{"compound": "a-InGaZnO₄ obtained at a quenching rate of 3 K ps⁻¹", "system": "H atom (of a hydroxyl; nearest O at 0.980 and 1.81 Å; its O has In at 2.12 Å (which has 6 O), In at 2.14 Å (6 O)) at interstitial H (charge +1; as a hydroxyl; nearest metals Ga at 2.5 Å, Ga at 2.5 Å, In at 2.7 Å, In at 2.7 Å and In at 3.0 Å)", "method": "LAK on r2SCAN geometries", "remark": "such values missed their lab check, which had only other elements; a learned potential made the glass", "²H quadrupole coupling constant C_Q [MHz]": 0.242, "electric-field-gradient (EFG) asymmetry η": 0.06}